First-principles data

formula	symmetry	case	theory	remark	result
tetragonal Pd8Mn	No. 139	ferromagnetic configuration	OFR2	-	mean density of states in a window of roughly ±0.4 eV centred on EF 1.222 states/eV per atom; near-EF spin polarization 9.65 %; max. atomic spin moment ms 3.960 Bohr magnetons
monoclinic MoWRu2Ni4Si10	No. 5	-	HSE	-	mean density of states in a window of roughly ±0.4 eV centred on EF 0.234 states/eV per atom
Pd3Te8	R-3	at 8 GPa	GGA-PBEsol	-	mean density of states in a window of roughly ±0.4 eV centred on EF 0.446 states/eV per atom
monoclinic Sc2IrNi2Pt	No. 12	-	HSE12s	-	mean density of states in a window of roughly ±0.4 eV centred on EF 0.599 states/eV per atom
tetragonal MnFeIr2Co2In2	No. 115	P-4m2 configuration, 100% heteroatomic pairs	GGA-PBEsol	-	mean density of states in a window of roughly ±0.4 eV centred on EF 0.547 states/eV per atom; near-EF spin polarization 8.81 %; max. atomic spin moment ms 3.307 Bohr magnetons
trigonal Pb3Cu2Zn2P4	No. 164	-	BLYP	-	mean density of states in a window of roughly ±0.4 eV centred on EF 0.207 states/eV per atom
monoclinic V2RuIrRh8	No. 12	sheared by +1.2% between the [100] and [010] axes	r²SCAN	-	mean density of states in a window of roughly ±0.4 eV centred on EF 0.886 states/eV per atom; total energy per atom referenced to zero strain 1.282 meV per atom; shear stress σs 2.566 GPa
orthorhombic ZrTaV4	No. 51	-	GGA-PBEsol	-	mean density of states in a window of roughly ±0.4 eV centred on EF 1.466 states/eV per atom
monoclinic YIrAgAl5	No. 12	ε_[010] = -2%, uniaxial	r²SCAN+D3(BJ)	-	mean density of states in a window of roughly ±0.4 eV centred on EF 0.308 states/eV per atom; total energy per atom referenced to zero strain 3.024 meV per atom; σ_uniaxial (tensile > 0) -2.862 GPa
trigonal Co5Ni2Si2Ge2	No. 156	ε_[11-20] = +2%, uniaxial	GGA-PBEsol	-	mean density of states in a window of roughly ±0.4 eV centred on EF 0.931 states/eV per atom; near-EF spin polarization -5.71 %; max. atomic spin moment ms 0.184 Bohr magnetons; total energy per atom referenced to zero strain 2.585 meV per atom; σ_uniaxial (tensile > 0) 3.787 GPa
hexagonal La3TiSb5	No. 193	ε_[11-20] = -3%, uniaxial	HSEsol	doubtful	mean density of states in a window of roughly ±0.4 eV centred on EF 0.251 states/eV per atom
triclinic Mn5FePt2Ni8	No. 2	biaxial ε∥ = -2%, (001) plane	HSEsol	-	mean density of states in a window of roughly ±0.4 eV centred on EF 0.327 states/eV per atom; near-EF spin polarization -34.19 %; max. atomic spin moment ms 3.869 Bohr magnetons
tetragonal Pt5NiAs	No. 123	-	r²SCAN	-	mean density of states in a window of roughly ±0.4 eV centred on EF 0.833 states/eV per atom; max. atomic spin moment ms 1.182 Bohr magnetons
orthorhombic TaNb5Mo6	No. 71	(100) in-plane biaxial strain of +3%, no out-of-plane cell relaxation	r²SCAN	-	mean density of states in a window of roughly ±0.4 eV centred on EF 0.765 states/eV per atom; total energy per atom referenced to zero strain 42.16 meV per atom; mean in-plane normal stress in the tension-positive convention 12.94 GPa
trigonal Zr4S2Se5Te	No. 156	-	HSE06+D3(BJ)	-	mean density of states in a window of roughly ±0.4 eV centred on EF 0.147 states/eV per atom
trigonal NbMo3Se6Te2	No. 156	P = 2 GPa	DFT-LDA	-	mean density of states in a window of roughly ±0.4 eV centred on EF 0.294 states/eV per atom